First-principles data

Crystal	System	Functional	Remark	Result
chlorine-terminated Si(001)-2×1 surface, in-plane strain +1.5% (positive = tensile)	reaction H(g) + Cl* → HCl(g) (abstraction by a radical) at a surface Si atom, in-plane supercell area 2.44 nm²	transition-state theory on HSE06-D3(BJ)//r2SCAN+rVV10 with a CCSD(T) cluster correction	r2SCAN+rVV10 missed its lab check on barriers	log10(rate/s⁻¹) per free site from the gas at 1 Torr, 400 °C 2.2; log10(rate/s⁻¹) per free site from the gas at 1 Torr, 600 °C 3.1; log10(rate/s⁻¹) per free site from the gas at 1 Torr, 800 °C 3.7; log10(rate/s⁻¹) per free site from the gas at 1 Torr, 1000 °C 4.1
α-cristobalite SiO$_2$(101) with 4.9 Q3 silanols (single Si-OH) per nm²	reaction O-Zr(C5H5)(NMe2)2* + NH3 → O-Zr(C5H5)(NH2)(NMe2)* + HNMe2 (co-reactant's ligand exchange; following O-H* + ZrCp(NMe2)3 → O-Zr(C5H5)(NMe2)2* + HNMe2; the grafted Zr is bonded to one O of the surface), in-plane supercell area 1.63 nm²	transition-state theory on HSE06-D3(BJ)//r2SCAN+rVV10	r2SCAN+rVV10 missed its lab check on barriers; a barrierless path may exist; a higher saddle may lie on the way; a lower path may exist; other bonds change too; the products lie above the transition state	log10(rate/s⁻¹) per free site from the gas at 1 Torr, 100 °C 0.4; log10(rate/s⁻¹) per free site from the gas at 1 Torr, 200 °C 0.5; log10(rate/s⁻¹) per free site from the gas at 1 Torr, 300 °C 0.6; log10(rate/s⁻¹) per free site from the gas at 1 Torr, 400 °C 0.7